reaction WO2Cl2(g) + 3/11 chd(g) → W(s) + 3/11 CO2(g) + 15/11 CO(g) + 2 HCl(g) + 1/11 H2O(g), chd: 1,3-cyclohexadiene by ωB97M(2) with measured sublimation enthalpies (remark: the same calculation in ωB97M-V missed its lab check) => heat of reaction at 298 K (ΔH) 2.58 eV
the reaction Rh(hfac)(CO)2(g) + 3 NH3(g) → Rh(s) + 3 HCN(g) + 4 CO(g) + 1/2 H2(g) + 6 HF(g), hfac: hexafluoroacetylacetonate by ωB97M-V with measured sublimation enthalpies (remark: this method missed its lab check) => heat of reaction at 298 K (ΔH) 3.76 eV
reaction MoCl5(g) + 13 SiHCl3(g) → MoSi2(s) + 11 SiCl4(g) + 13/2 H2(g) by ωB97M-V with measured sublimation enthalpies and rev-vdW-DF2's formation energy of the solid (remark: this method missed its lab check) => heat of reaction at 298 K (ΔH) -6.37 eV
the reaction Co(tmeda)Cl2(g) + 4/7 N2O(g) → Co(s) + 6/7 tmeda(g) + 2/7 HCN(g) + 4/7 CO(g) + 4/7 N2(g) + 2 HCl(g), tmeda: tetramethylethylenediamine by ωB97M-V with measured sublimation enthalpies (remark: this method missed its lab check) => heat of reaction at 298 K (ΔH) 0.63 eV
reaction Ru(EtCp)(dmpd)(g) + 15 O2(g) → Ru(s) + 14 CO2(g) + 8 H2(g) + 2 H2O(g), dmpd: 2,4-dimethylpentadienyl by ωB97M-V with measured sublimation enthalpies (remark: this method missed its lab check) => heat of reaction at 298 K (ΔH) -62.07 eV
overall reaction NiCl2(g) + (1/2) N2H4(g) = Ni(s) + (1/2) N2(g) + 2 HCl(g) by ωB97M-V with measured sublimation enthalpies (remark: this method missed its lab check) => heat of reaction at 298 K (ΔH) -1.63 eV
reaction CoH(PF3)4(g) + 2/3 Si3H8(g) → CoSi2(s) + 4 PF3(g) + 19/6 H2(g), per CoH(PF3)4 consumed by ωB97M(2) with measured sublimation enthalpies and rev-vdW-DF2's formation energy of the solid (remark: the same calculation in ωB97M-V missed its lab check) => heat of reaction at 298 K (ΔH) 2.06 eV
reaction Ti(C6H6)2(g) + 2/3 Si3H8(g) → TiSi2(s) + C6H6(g) + 3 C2H2(g) + 8/3 H2(g) by CCSD(T) with measured sublimation enthalpies and rev-vdW-DF2's formation energy of the solid => heat of reaction at 298 K (ΔH) 4.03 eV